First-principles data

r2SCAN run on Si (space group No. 227), interstitial Al at the perfect screw dislocation, Burgers vector 1/2⟨110⟩, line along ⟨110⟩, core structure: glide set, reconstructed with a double period, one defect per 15.4 Å of line finished: distance between aluminum and its closest atom in the bulk, charge +1 = 2.48 Å, net charge on the aluminum atom from Löwdin population analysis, for the bulk defect with total charge +1 = 0.24 e